Simulation summary

r2SCAN with HSE06 band edges predicts that germanium replacing antimony (GeSb) in half-Heusler TbPtSb (in the growth environment that most promotes this defect) has a formation energy ΔE_f with the Fermi level at the center of the bandgap of 0.14 eV.
r2SCAN+rVV10 with HSE06 band edges predicts that antisite tellurium on the mercury sublattice (TeHg) in Mg3HgTe4 in #215 (in the growth environment that most promotes this defect) (remark: further charges may be stable) has a formation energy ΔE_f with the Fermi level at the center of the bandgap of 1.64 eV.
r2SCAN with HSE06 band edges predicts that interstitial Mg in alpha-Al2O3 in R-3c (in the growth that favours it most) (remark: further charges may be stable) has a formation energy ΔE_f with the Fermi level at the center of the bandgap of 2.94 eV.
r2SCAN with HSE06 band edges predicts that zirconium replacing erbium (ZrEr) in ErMoO4F in #14 (in the growth environment that most promotes this defect) (remark: further charges may be stable) has a formation energy ΔE_f with the Fermi level at the center of the bandgap of -0.39 eV.
r2SCAN+rVV10 with HSE06 band edges gives a substitutional bromine impurity (BrSe) in trigonal selenium in #152 (in the growth environment that most promotes this defect) a formation energy ΔE_f with the Fermi level at the center of the bandgap of 1.77 eV.
r2SCAN+rVV10 with HSE06 band edges gives fluorine replacing sulfur (FS) in AgCdInS3 in #8 (2a site (0.5, 0, 0.25), most favorable growth conditions for the defect) a formation energy ΔE_f with the Fermi level at the center of the bandgap of 0.97 eV.
r2SCAN with HSE06 band edges predicts that a hydrogen interstitial (H(i)) in NaLi3SiO4 in #88 (in the growth environment that most promotes this defect) has a formation energy ΔE_f with the Fermi level at the center of the bandgap of 1.55 eV.
r2SCAN+rVV10 with HSE06 band edges gives cadmium replacing indium (CdIn) in ZB indium phosphide (in the growth environment that most promotes this defect) a formation energy ΔE_f with the Fermi level at the center of the bandgap of 0.43 eV.
r2SCAN with HSE06 band edges predicts that O vacancy in Sr2ScGaO5 in Ima2 (site 8c at 0.01 0.75 0.25, in the growth that favours it most) (remark: further charges may be stable) has a formation energy ΔE_f with the Fermi level at the center of the bandgap of 0.48 eV.
r2SCAN with HSE06 band edges gives the copper vacancy (VCu) in CuGaTeS in #9 (in the growth environment that most promotes this defect) a formation energy ΔE_f with the Fermi level at the center of the bandgap of -0.20 eV.
r2SCAN with HSE06 band edges gives antisite tin on the zinc sublattice (SnZn) in ZnSn2O5 in #63 (in the growth environment that most promotes this defect) (remark: further charges may be stable) a formation energy ΔE_f with the Fermi level at the center of the bandgap of -1.89 eV.
r2SCAN with HSE06 band edges gives nitrogen replacing sulfur (NS) in CuHg2GaS4 in #82 (in the growth environment that most promotes this defect) a formation energy ΔE_f with the Fermi level at the center of the bandgap of 3.40 eV.
r2SCAN+rVV10 with HSE06 band edges gives strontium replacing silver (SrAg) in silver tetrachloroaurate in #15 (in equilibrium with the competing phases the host would decompose into) (remark: further charges may be stable) a formation energy ΔE_f with the Fermi level at the center of the bandgap of 0.64 eV.
r2SCAN with HSE06 band edges predicts that fluorine replacing sulfur (FS) in vysotskite (palladium sulfide) in #84 (in the growth environment that most promotes this defect) has a formation energy ΔE_f with the Fermi level at the center of the bandgap of -0.31 eV.
r2SCAN with HSE06 band edges gives fluorine replacing sulfur (FS) in pyrite-type CdS2 (in the growth environment that most promotes this defect) a formation energy ΔE_f with the Fermi level at the center of the bandgap of 0.34 eV.
r2SCAN+rVV10 with HSE06 band edges predicts that the cadmium vacancy (VCd) in MgCdTe2 in #160 (in the growth environment that most promotes this defect) (remark: further charges may be stable) has a formation energy ΔE_f with the Fermi level at the center of the bandgap of 1.34 eV.
r2SCAN with HSE06 band edges predicts that a sulfur interstitial (S(i)) in HgZn2S3 in #43 (in the growth environment that most promotes this defect) has a formation energy ΔE_f with the Fermi level at the center of the bandgap of 1.71 eV.
r2SCAN with HSE06 band edges predicts that a holmium interstitial (Ho(i)) in M-holmium tantalate (in the growth environment that most promotes this defect) has a formation energy ΔE_f with the Fermi level at the center of the bandgap of 2.58 eV.
r2SCAN with HSE06 band edges gives chromium replacing tantalum (CrTa) in tantalum(V) nitride in #63 (8f site at (0, 0.13, 0.56), in equilibrium with the host's decomposition products) a formation energy ΔE_f with the Fermi level at the center of the bandgap of 2.54 eV.
r2SCAN with HSE06 band edges gives iron replacing magnesium (FeMg) in MgBeS2 in #122 (in the growth environment that most promotes this defect) (remark: further charges may be stable) a formation energy ΔE_f with the Fermi level at the center of the bandgap of 0.14 eV.
r2SCAN+rVV10 with HSE06 band edges gives a hydrogen interstitial (H(i)) in Ba2CaTe3 in #164 (in the growth environment that most promotes this defect) a formation energy ΔE_f with the Fermi level at the center of the bandgap of 1.85 eV.
r2SCAN with HSE06 band edges predicts that nitrogen replacing sulfur (NS) in KTaS5 in #14 (Wyckoff 4e, fractional coordinates (0.11, 0.73, 0.74), defect formation energy minimized over allowed chemical potentials) has a formation energy ΔE_f with the Fermi level at the center of the bandgap of 2.51 eV.
r2SCAN with HSE06 band edges gives the strontium vacancy (VSr) in strontium nitride fluoride in #227 (in the growth environment that most promotes this defect) a formation energy ΔE_f with the Fermi level at the center of the bandgap of 3.20 eV.
r2SCAN with HSE06 band edges gives fluorine replacing sulfur (FS) in iron arsenic sulfide in #14 (in the growth environment that most promotes this defect) a formation energy ΔE_f with the Fermi level at the center of the bandgap of 2.20 eV.
r2SCAN with HSE06 band edges predicts that antisite silicon on the boron sublattice (SiB) in CaSi(BO3)2 in #148 (in the growth environment that most promotes this defect) has a formation energy ΔE_f with the Fermi level at the center of the bandgap of 1.06 eV.
r2SCAN with HSE06 band edges gives Li on Mg's site in wurtzite-derived Mg2SbN3 in Cmc21 (in equilibrium with the phases into which the crystal would decompose) (remark: further charges may be stable) a formation energy ΔE_f with the Fermi level at the center of the bandgap of 2.06 eV.
r2SCAN with HSE06 band edges predicts that Co on Hg's site in Hg2(AsO4)F in C2/c (site 8f at 0.15 0.39 0.84, in equilibrium with the phases into which the crystal would decompose) has a formation energy ΔE_f with the Fermi level at the center of the bandgap of 0.09 eV.
r2SCAN with HSE06 band edges predicts that the lanthanum vacancy (VLa) in lanthanum oxyselenide in #164 (in the growth environment that most promotes this defect) has a formation energy ΔE_f with the Fermi level at the center of the bandgap of 1.45 eV.
r2SCAN with HSE06 band edges predicts that antisite lithium on the praseodymium sublattice (LiPr) in LiPrO2 in #14 (in the growth environment that most promotes this defect) (remark: further charges may be stable) has a formation energy ΔE_f with the Fermi level at the center of the bandgap of 0.04 eV.
r2SCAN+rVV10 with HSE06 band edges predicts that antisite tellurium on the cadmium sublattice (TeCd) in Cd4ZnTe5 in #160 (3a site (0, 0, 0.2), most favorable growth conditions for the defect) has a formation energy ΔE_f with the Fermi level at the center of the bandgap of 1.51 eV.
r2SCAN with HSE06 band edges gives oxygen replacing fluorine (OF) in Ba3HfF10 in #63 (8g site at (0.16, 0.6, 0.25), under growth conditions most favorable to the defect) a formation energy ΔE_f with the Fermi level at the center of the bandgap of 1.44 eV.
r2SCAN with HSE06 band edges predicts that a hydrogen interstitial (H(i)) in Mg2CdZnO4 in #121 (in the growth environment that most promotes this defect) has a formation energy ΔE_f with the Fermi level at the center of the bandgap of 0.16 eV.